Computed values

According to r2SCAN, niobium tungsten molybdenum boride (NbW2MoB4) (Amm2, no. 38) has a mean interband ε2 from 800 to 2500 nm of 51.
According to r2SCAN, MgZn5Ga8 (I-4) has a mean interband ε2 from 800 to 2500 nm of 100.
At the r2SCAN+rVV10 level, barium manganese zinc phosphide (BaMnZnP) (P4/nmm, no. 129) shows a mean interband ε2 from 800 to 2500 nm of 23.
According to r2SCAN+rVV10, lanthanum gold antimonide (LaAuSb2) (P4/nmm, no. 129) has a mean interband ε2 from 800 to 2500 nm of 17.
According to r2SCAN, Sc6P5 (C2/m) has a mean interband ε2 from 800 to 2500 nm of 12.
According to r2SCAN, La2Ru2B2C (C2/m) has a mean interband ε2 from 800 to 2500 nm of 23.
According to r2SCAN, intermetallic Pd5Ag6 (C2/m, no. 12) has a mean interband ε2 from 800 to 2500 nm of 31.
According to r2SCAN, scandium zirconium nitride (ScZr5N4) (C2/m, no. 12) has a mean interband ε2 from 800 to 2500 nm of 27.
According to r2SCAN, intermetallic Sr2ZnIn7 (P-4m2, no. 115) has a mean interband ε2 from 800 to 2500 nm of 23.
At the r2SCAN level, intermetallic Ba2NiRuGa6 (R-3m, no. 166) shows a mean interband ε2 from 800 to 2500 nm of 37.
At the r2SCAN level, hafnium titanium tin carbide (HfTiSnC) (P-6m2, no. 187) shows a mean interband ε2 from 800 to 2500 nm of 24.
According to r2SCAN+rVV10, strontium silver gold antimonide (Sr2AgAu3Sb4) (P-4m2, no. 115) has a mean interband ε2 from 800 to 2500 nm of 17.